Computed values

a single Ti adatom on β-Si3N4(10-10) with 4.5 NH2 and 4.5 NH per nm² (unreacted with the surface) was studied in r2SCAN+rVV10 (remark: this method missed its lab check; may include a change of the surface itself), where its single-atom adsorption strength relative to the gas-phase atom (higher = more strongly bound) equals 1.47 eV.
Within PBEsol, a single Au adatom on α-cristobalite SiO2(101) with 2.4 OSiMe3 and 2.4 OH per nm² (no reaction with the surface) (remark: the same calculation in r2SCAN+rVV10 missed its lab check; may include a change of the surface itself; an atom lies within the surface) is found to have a single-atom adsorption strength relative to the gas-phase atom (higher = more strongly bound) of 0.42 eV.
a single Co adatom on bare Si0.5Ge0.5(100), with buckled dimers (p(2×2)) (any adsorbate–surface reaction included) was studied in HSE06+D3(BJ)//r2SCAN+rVV10 (remark: the same calculation in r2SCAN+rVV10 missed its lab check; an atom lies within the surface; it reacts with the surface, and a lower structure may well be missing), where its single-atom adsorption strength relative to the gas-phase atom (higher = more strongly bound) equals 2.31 eV.
a single Ti adatom on bare C54-TiSi2(001) (any adsorbate–surface reaction included) was studied in RPBE (remark: the same calculation in r2SCAN+rVV10 missed its lab check; may include a change of the surface itself; it reacts with the surface, and a lower structure may well be missing; the thin slab distorts; the surface is metastable, as it has a lower form), where its single-atom adsorption strength relative to the gas-phase atom (higher = more strongly bound) equals 6.59 eV.
a single Fe adatom on bare GaAs(110) (unreacted with the surface) was studied in PBEsol (remark: the same calculation in r2SCAN+rVV10 missed its lab check), where its single-atom adsorption strength relative to the gas-phase atom (higher = more strongly bound) equals 3.51 eV.
Within rev-vdW-DF2, a single Fe adatom on clean Si(100)-p(2×2) with buckled dimers (no reaction with the surface) (remark: the same calculation in r2SCAN+rVV10 missed its lab check; an atom lies within the surface; the intact adatom is only metastable) is found to have a single-atom adsorption strength relative to the gas-phase atom (higher = more strongly bound) of 3.92 eV.
Within RPBE, In adatom on θ-TaN(0001) with 1 ML NH at the next N sites (no reaction with the surface) (remark: the same calculation in r2SCAN+rVV10 missed its lab check; an idealized termination) is found to have a single-atom adsorption strength relative to the gas-phase atom (higher = more strongly bound) of 1.17 eV.
Within r2SCAN+rVV10, a single Sb adatom on bare ZrN(100) (unreacted with the surface) (remark: this method missed its lab check) is found to have a single-atom adsorption strength relative to the gas-phase atom (higher = more strongly bound) of 3.49 eV.
a single Bi adatom on bare β-Mo2N(001) (unreacted with the surface) was studied in RPBE (remark: the same calculation in r2SCAN+rVV10 missed its lab check), where its single-atom adsorption strength relative to the gas-phase atom (higher = more strongly bound) equals 3.39 eV.
a single Ag adatom on monolayer MoSe2 (no reaction with the surface) was studied in HSE06+D3(BJ)//r2SCAN+rVV10 (remark: the same calculation in r2SCAN+rVV10 missed its lab check), where its single-atom adsorption strength relative to the gas-phase atom (higher = more strongly bound) equals 0.87 eV.